enolic acetylacetone (acacH) on clean Al(111), coverage 0.91 per nm², intact by rev-vdW-DF2 => shortest bond from adsorbate O to surface Al 1.83 Å